Simulation summary

LiO2Sb in C2/c, (010) face; r2SCAN+rVV10; electron affinity Eea calculated with a semilocal XC functional: 3.04 eV; E_vac − E_VBM (semilocal DFT): 5.22 eV
CsO6Rh3 in P-4; r²SCAN; bulk modulus B: 95 GPa
Fe3Ga2Al in Imma; r²SCAN; magnetization M: 0.00 μB/atom
GeSbTa5W17 in P4mm; r²SCAN; calculated density: 17.65 g/cm³; E_compound − E_competing phases: 160 meV per atom; crystal binding energy relative to isolated atoms: 7.52 eV per atom; DOS(EF): 0.68 per eV per atom
barium cuprate in P4_2/mmc; r2SCAN+U; maximum local magnetic moment: 0.51 μ_B; saturation magnetization: 0.00 T; FM stabilisation energy against the most favourable competing order: -100 meV per magnetic atom
C8CuGe4Se8Ta16 in R3m; r²SCAN; ΔHf: -0.70 eV per atom
S2Sc5Se6 in P2_1, (001) face; r2SCAN+rVV10; valence band maximum below the vacuum level: 5.69 eV
Ni7Sn6Zr6 in P-4m2, (103) face, non-spin-polarized; r²SCAN; surface energy σ: 1.83 J/m^2
Zn16IrP7N24 in Pm; r2SCANh; theoretical Eg^SOC: 1.71 eV; calculated density: 5.84 g/cm³; E_compound − E_competing phases: 80 meV per atom
Ir2Mn in Cm; r²SCAN; current spin polarisation (positive for majority spin): 0.00 %; smallest principal plasma frequency: 2.06 eV; ωp (maximum over directions): 4.57 eV; bulk resistivity times mean free path, ρ0λ: 14.6 10⁻¹⁶ Ω m²; best-axis resistivity scaling figure of merit ρ0 × λ: 9.8 10⁻¹⁶ Ω m²; ρ × λ (worst-case axis): 29.8 10⁻¹⁶ Ω m²
HP-clinoenstatite magnesium metasilicate, Cl interstitial defect; the study of a defect (r2SCAN, against HSE06's band edges); defect formation energy at mid-gap under the most favorable growth conditions: 5.86 eV; formation energy of interstitial Cl at mid-gap, referenced to elemental Cl: 4.66 eV
O8TlV3 in Cmcm; r²SCAN; magnetization M: 0.00 μB/atom
Mo3C2 in Pnma; r²SCAN; magnetization M: 0.00 μB/atom
Ge2P2Se6 in R-3; r2SCAN+rVV10; calculated density: 4.52 g/cm³; E_compound − E_competing phases: 58 meV per atom; crystal binding energy relative to isolated atoms: 3.29 eV per atom [measured: Ge2P2Se6 (amorphous): density 3.9 g/cm³ (glass)]
Mg7Pt9 in P4/mmm; r²SCAN; calculated density: 12.97 g/cm³; E_compound − E_competing phases: 32 meV per atom; crystal binding energy relative to isolated atoms: 4.75 eV per atom; DOS(EF): 0.36 per eV per atom
InO2Tl in R-3m; r²SCAN; shear modulus: 41 GPa; Young's modulus: 109 GPa